Calculated properties

optB88-vdW//rev-vdW-DF2 predicts that the reaction of adsorbed HCOOH with adsorbed F to give adsorbed HCOO and adsorbed HF on Mo(321) pre-covered with 10.8 F atoms per nm² (in-plane cell area 1.11 nm²) (remark: the same calculation in rev-vdW-DF2 missed its lab check on clean surfaces' barriers; it binds differently on the clean surface) has an energy of the transition state less that on the clean surface, both relative to the gas of 2.36 eV.
RPBE//rev-vdW-DF2 predicts that the reaction Si3H8* → SiH3SiH2* + SiH3* on Co/Si-terminated CoSi(100) precovered with 13.7 Si per nm² (1.17 nm² cell) (remark: it binds differently on the clean surface) has an energy of the transition state less that on the clean surface, both relative to the gas of 3.23 eV.
r²SCAN+rVV10//rev-vdW-DF2 predicts that the reaction chd* → cyclo[CH2CHCHCHCHCH]* + H* on Ru(0001) precovered with 1.9 chd per nm² (1.59 nm² cell, chd: 1,3-cyclohexadiene) (remark: the same calculation in rev-vdW-DF2 missed its lab check on clean surfaces' barriers; the clean surface's cell may differ in width) has an energy of the transition state less that on the clean surface, both relative to the gas of 0.72 eV.
rev-vdW-DF2 predicts that the reaction Ir(EtCp)(CO)2* → Ir(EtCp)(CO)* + CO* on Ir(111) precovered with 1.9 (EtCp) per nm² (in-plane cell area 1.61 nm²) (remark: this method missed its lab check on clean surfaces' barriers; it binds differently on the clean surface) has an energy of the transition state less that on the clean surface, both relative to the gas of 0.79 eV.
r²SCAN+rVV10//rev-vdW-DF2 predicts that the reaction Ni(tmeda)Cl2* + H* → Ni(tmeda)Cl* + HCl* on Ni/Si-terminated NiSi(111) precovered with 2.6 H per nm² (1.54 nm² cell, tmeda: tetramethylethylenediamine) (remark: the same calculation in rev-vdW-DF2 missed its lab check on clean surfaces' barriers; it binds differently on the clean surface; the clean surface's cell may differ in width; the clean surface's value is doubtful) has an energy of the transition state less that on the clean surface, both relative to the gas of 0.84 eV.
r²SCAN+rVV10//rev-vdW-DF2 gives SiH3CH3* → SiH2CH3* + H* on the Si-terminated NbSi2(10-12) surface with 3.9 N(CH3)2/nm² preadsorbed (in-plane cell area 1.53 nm²) (remark: the same calculation in rev-vdW-DF2 missed its lab check on clean surfaces' barriers; the layer rearranges into a higher form than its reference, and a lower one may exist; it binds differently on the clean surface) an energy of the transition state less that on the clean surface, both relative to the gas of 0.76 eV.
RPBE//rev-vdW-DF2 predicts that the reaction Si3H8* → SiH3SiH2* + SiH3* on Si-terminated tetragonal MoSi2(112) precovered with 3.6 (Cp) per nm² (1.65 nm² cell) (remark: the barrier may be too high, as the path starts above the reactants' lowest state; the layer rearranges into a higher form than its reference, and a lower one may exist; the search may have missed a lower arrangement of the layer; the clean surface's cell may differ in width) has an energy of the transition state less that on the clean surface, both relative to the gas of 1.89 eV.
rev-vdW-DF2 predicts that NH3* dissociation to NH2* and H* on Rh(111) with 1.9 preadsorbed methylcyclopentadienyl groups per nm² (in-plane cell area 1.57 nm²) (remark: this method missed its lab check on clean surfaces' barriers; the clean surface's cell may differ in width) has an energy of the transition state less that on the clean surface, both relative to the gas of 0.18 eV.
optB88-vdW//rev-vdW-DF2 predicts that the reaction Ti(N(CH3)2)4* → Ti(CH3NCH2)(N(CH3)2)3* + H* on Si-terminated C54-TiSi2(111) precovered with 8.8 Si per nm² (in-plane cell area 1.82 nm²) (remark: the same calculation in rev-vdW-DF2 missed its lab check on clean surfaces' barriers; the search may have missed a lower arrangement of the layer; the clean surface was searched harder than the layer; it binds differently on the clean surface) has an energy of the transition state less that on the clean surface, both relative to the gas of 0.03 eV.
rev-vdW-DF2 predicts that the reaction TaBr5* → TaBr4* + Br* on Si-terminated TaSi2(10-12) precovered with 3.9 N(CH3)2 per nm² (1.53 nm² cell) (remark: this method missed its lab check on clean surfaces' barriers; the surface itself rearranges; it binds differently on the clean surface) has an energy of the transition state less that on the clean surface, both relative to the gas of 1.92 eV.
RPBE//rev-vdW-DF2 gives the reaction Al(CH3)2Cl* → Al(CH3)Cl* + CH3* on Al-terminated Al3Ta(110) precovered with 5.7 I per nm² (1.4 nm² cell) (remark: the surface itself rearranges; the saddle is mainly another motion than the bond's breaking; the clean surface's value is doubtful; it binds differently on the clean surface) an energy of the transition state less that on the clean surface, both relative to the gas of 1.04 eV.
RPBE//rev-vdW-DF2 predicts that the elementary step SiH2Cl2* → SiHCl2* + H* on the F-precovered (5.1 per nm²) Si-terminated IrSi(011) surface, axes b < a < c (in-plane cell area 1.57 nm²) (remark: the clean surface's value is doubtful) has an energy of the transition state less that on the clean surface, both relative to the gas of 0.10 eV.